First-principles data

- ordered Mg0.5Zn0.5Se [P-4m2, #115], P in an interstitial position (P_i), an ordered alloy: r²SCAN+rVV10 with HSE06 band edges (remark: a lower state may be missing; the guest may have taken a host atom's site; a further charge may be stable) highest stable charge 3 e
- gas-phase abstraction Mo((CH3)3CN)2Cl2 + CH3 → Mo((CH3)3CN)2Cl + CH3Cl: ωB97M-V//ωB97X-D3(BJ) (remark: this method missed its lab check on activation energies) activation enthalpy at 298 K (from separated reactants, doublet path) 87.3 kJ/mol
- a shorted capacitor of wurtzite Al0.67Sc0.33N (0001) between Mo(110) electrodes, 8 cation planes thick, ordered alloy with zigzag chains of the rarer cation, bcc Mo strained to fit the film, abrupt single-domain model, with Al in place of the metal of the electrode's first plane at its top interface, polarized away from the top interface: RPBE on r²SCAN+rVV10 geometries (remark: not checked against measurements; an electrode reconstructed) shift of the top interface's electron barrier from the unmodified interface's -0.29 eV
- Pca2₁ ZrO2 with 12.5% Sc on cation sites, compensated by vacancies on 3.12% of O sites, (001) film at +2% biaxial strain, one quasi-random Zr28Sc4O62 cell: r²SCAN+rVV10 (remark: the polar phase is strongly distorted) density 5.561 g/cm³, effective polar phonon frequency 264 cm-1
- ordered Ga0.25Al0.75P [P-43m, #215], W in an interstitial position (W_i), an ordered alloy: hybrid DFT (HSE06) (remark: a lower state may be missing; a further charge may be stable; this method missed its lab check) lowest stable charge 0.00 e
- amorphous In-Ga-O with In:Ga = 1:5, Ga atom (bonded to 5 O; 2.74 Å from the defect) at interstitial H (charge +1; as a hydroxyl; nearest metals Ga at 2.3 Å, Ga at 2.5 Å, Ga at 2.7 Å, In at 2.9 Å and In at 3.1 Å): DFT (r2SCAN) (remark: not checked against measurements; a learned potential made the glass; without the cell's charged background, about 0.2 eV higher per unit of positive charge; with the core hole its sign may differ) initial-state Ga 1s binding-energy shift (relative to its element's mean in the defect-free film) -0.09 eV, initial-state Ga 1s binding-energy shift (relative to the same atom without the defect) 0.28 eV
- Si(100)-(2×1), with one Br on each dimer atom, one impact of a neutral 25 eV Ne atom, incident along the normal, aimed at a point 0.1 Å from the highest Si atom, on a line that passes 0.77 Å from Br 2.1 Å above the top and 0.10 Å from Si at the top, slab at 0 K, depths below the host's highest atom, negative above it: r²SCAN molecular dynamics (remark: one trajectory, not a mean) gain in potential energy (at 112.1 fs) 8.56 eV, gain in potential energy (at 490.1 fs) 8.11 eV
- the gas-phase silylation Co(CH2CHCH2)(CO)3 + SiHCl3 → Co(SiCl3)(CO)3 + CH3CHCH2: ωB97X-D3(BJ) H-C distance (new bond in the second product) 1.10 Å, H-C Mayer bond order (new bond in the second product) 0.96
- vitreous As2Se3, reaction As-Se + HCl → As-Cl + H-Se of one molecule with one As-Se bond, at one 2.42 Å bond picked as typical, with the attacked As bonded to 3 Se, and the leaving Se to 2 As at an angle of 100° to the bond: r²SCAN+rVV10 (remark: not checked against measurements; a learned potential made the glass) energy of the molecule beside the bond before it reacts (relative to the free gas and the empty glass) 0.80 eV
- calcium- and germanium-codoped wurtzite GaN, with 12.5% and 12.5% of cation sites occupied, respectively, stress-free, one quasi-random Ga36Ca6Ge6N48 cell, uniform polarization reversal through the layered hexagonal structure: r²SCAN+rVV10 mean travel of the anions relative to the cations 1.270 Å, effective charge of an anion over its travel -3.00 e
- an extra Re atom in amorphous Ru70Ta30, relaxed from the largest voids, mean over sites: PBEsol on r²SCAN geometries (remark: the same calculation in r2SCAN missed its lab check; a learned potential made the glass; single hops understate the barrier to diffusion) barrier of the easiest single hop 1.66 eV
- amorphous In-Ga-O with In:Ga = 1:1, Ga atom (with a share of the trapped electrons; neighbours O at 1.88, 1.88 and 1.94 Å; nearest metal In at 2.67 Å; 1.5 Å from the defect) at an O vacancy (charge 0; the missing O was bonded to 1 In and 2 Ga; nearest metals Ga at 1.5 Å, In at 1.6 Å, Ga at 2.6 Å, Ga at 3.3 Å and In at 3.4 Å): r²SCAN ΔSCF (remark: not checked against measurements; a learned potential made the glass) core-level Ga 2p binding-energy shift (relative to its element's mean in the defect-free film) -0.18 eV
- clean monoclinic ZrO2(-111) surface, band of the skeletal bend at N bonded to two C and two Zr (mixed with the rock of CH3 bonded to N; the higher in wavenumber of 2 such; one mode per cell) at the reacting site after the step SiMe3(NMe2) → SiMe3* + NMe2*, 1.3 nm² cell: DFT (PBEsol) (remark: such values missed their lab check in r2SCAN+rVV10; the product may have lower forms) harmonic wavenumber 516 cm-1
- C [Fd-3m], Mg on C's site next to a vacancy of C, charge -1, spin 3/2, about C2h symmetry, nucleus: Mg with 6 C at 2.06 to 2.09 Å, part of the defect, 2.08 Å from the atom with the most spin: PBEsol on HSE06 geometries (remark: the ground state is unsure; not a gapped ground state in this method; the isotropic part lacks core polarization) isotropic ²⁵Mg hyperfine coupling a 3.94 MHz, axial ²⁵Mg hyperfine coupling b (A∥ = a + 2b) -1.77 MHz
- BPSG dielectric containing three boron and two phosphorus atoms per 14 silicon atoms (represented by Si28B6P4O75), reaction Si-O + HBr → Si-Br + H-O of one molecule with one Si-O bond, at one 1.6 Å bond picked for a low product, with the attacked Si bonded to 4 O, and the leaving O to 1 B and 1 Si at an angle of 140° to the bond: r²SCAN+rVV10 (remark: the glass is a bond-switching model) calculated gap of the cell at Γ (before the molecule comes) 5.61 eV, calculated gap of the cell at Γ (with the molecule beside it, before it reacts) 5.60 eV, calculated gap of the cell at Γ (at the transition state) 4.75 eV, calculated gap of the cell at Γ (in the product) 5.65 eV
- HfZrO4 [Pc], Al on Zr's site next to Ti on Hf's site, polar orthorhombic phase, Hf and Zr in alternate (001) planes, charge 0, spin 1/2, about C1 symmetry, nucleus: Al with 6 O at 1.92 to 1.98 Å, part of the defect, 1.97 Å from the atom with the most spin: PBEsol on HSE06 geometries (remark: a lower, rearranged state exists; the isotropic part lacks core polarization) isotropic ²⁷Al hyperfine coupling a -21.0 MHz, axial ²⁷Al hyperfine coupling b (A∥ = a + 2b) 0.67 MHz